Q: What does r2SCAN give for TlTh₃C (Pm3̄m)?
A: The magnetic moment is 0.00 Bohr magnetons per atom.

Task: estimate the r2SCAN result for ordered U₂Co₂Ga₀.₅Al₀.₅ (P2/m).
Answer: magnetic moment 0.00 Bohr magnetons per atom

Task: estimate the r²SCAN+rVV10 result for NbCrS₂ (Pc).
Answer: magnetic moment 0.00 Bohr magnetons per atom

Task: estimate the r²SCAN+U result for V₃Nb₂Cr₃Li₄O₁₆ (Cm).
Answer: magnetic moment 0.00 Bohr magnetons per atom